{"compound": "tetragonal LuVIr₂SbAs", "space_group": "P-4m2, no. 115", "method": "HSE06 hybrid DFT", "computed smallest direct gap [eV]": 1.47, "density [g/cc]": 11.82, "energy relative to competing phases [meV atom⁻¹]": 133}
{"compound": "CsSc4SbS4", "space_group": "P-6m2", "method": "r2SCAN meta-GGA", "atomic volume [Å³/atom]": 22.3}
{"compound": "CaMnSb3", "space_group": "Pbcm", "method": "r2SCAN, with independent particles", "k_film(193 nm)": 2.06, "film RI at 193 nm": 1.14, "layer thickness d (OD = 3, λ = 193 nm) [nm]": 54}
{"compound": "monoclinic Y₂MgBe₂Si₂O₁₀", "space_group": "P2₁/c, no. 14", "system": "temperature: 300", "method": "Boltzmann equation in PET-MAD, on a structure that the potential relaxed and DFT didn't", "off-diagonal share of the lattice thermal conductivity at 300 K in an MLIP-based BTE calculation [%]": 9.54, "MLIP-BTE ratio of four-phonon to total scattering for heat-conducting modes at T = 300 K [%]": 2.8, "MLIP-BTE mean free path Λ50 at 50% thermal conductivity accumulation at 300 K [nm]": 25.6, "κph(300 K) along a from Boltzmann transport with a machine-learned force field [W m-1 K-1]": 7.28, "lattice thermal conductivity along the b axis at 300 K from the Boltzmann transport equation with a machine-learning potential [W m-1 K-1]": 5.21, "κph ∥ c (300 K, BTE, ML potential) [W m-1 K-1]": 7.17}
{"compound": "orthorhombic CdSbAs", "space_group": "Pna2₁, no. 33", "system": "temperature: 300", "method": "Boltzmann equation in r2SCAN", "orientation-averaged phonon thermal conductivity at 300 K from r²SCAN Boltzmann transport calculations [W m-1 K-1]": 3.35, "minimum principal component of κph(300 K) from the BTE at the r²SCAN level [W m-1 K-1]": 3.13, "lattice thermal conductivity anisotropy ratio κ_max/κ_min at 300 K (BTE, r2SCAN)": 1.16, "mean fractional phonon linewidth at T = 300 K from r²SCAN Boltzmann transport calculations [%]": 1.78, "wave-like tunneling fraction of the lattice thermal conductivity at 300 K from the Boltzmann transport equation with r2SCAN [%]": 1.79}
{"compound": "tetragonal Nb₅CoAl₂", "space_group": "I4/mcm, no. 140", "method": "DFT (PBEsol)", "formation energy per atom [eV per atom]": -0.20}
{"compound": "orthorhombic BeSiP₂", "space_group": "Pna2₁, no. 33", "system": "(210)-oriented surface", "method": "r2SCAN meta-GGA", "surface energy γ [J/m²]": 1.13}
{"compound": "MgAuSb", "space_group": "F-43m", "method": "r2SCAN meta-GGA", "computed band gap Eg [eV]": 0.00}
{"compound": "rhombohedral Zr₃Os₄Al", "space_group": "R-3m, no. 166", "system": "(01-15)-oriented surface", "method": "r2SCAN meta-GGA", "surface energy γ [J/m²]": 2.74}
{"compound": "orthorhombic Ba₂ZnAs₂", "space_group": "Ibam, no. 72", "system": "temperature: 300", "method": "HSE06 hybrid DFT", "HSE06 lattice thermal conductivity κ_lat in the c direction at 300 K from the phonon Boltzmann equation [W m-1 K-1]": 1.56}
{"compound": "CaPtO2", "space_group": "C2/m", "system": "temperature: 300", "method": "Boltzmann equation in PET-MAD, on a structure that the potential relaxed and DFT didn't", "orientationally averaged κph at T = 300 K from the BTE with MLIP force constants [W m-1 K-1]": 21.05, "κph at 300 K along the most thermally conductive direction, from the BTE using a machine learning potential (MLP) [W m-1 K-1]": 40.30, "phonon thermal conductivity κph in the direction where it is lowest, from the Boltzmann equation with an ML potential at 300 K [W m-1 K-1]": 8.15, "κL,max/κL,min at 300 K (MLIP, BTE)": 4.95, "MLIP-BTE average κ_lat at 300 K with no isotope scattering [W m-1 K-1]": 21.24, "MLIP-BTE average phonon linewidth normalized by frequency at 300 K [%]": 1.53}
{"compound": "orthorhombic LaSb₃Te₇Se₂", "space_group": "C222₁, no. 20", "method": "r2SCAN meta-GGA", "computed band gap Eg [eV]": 0.99}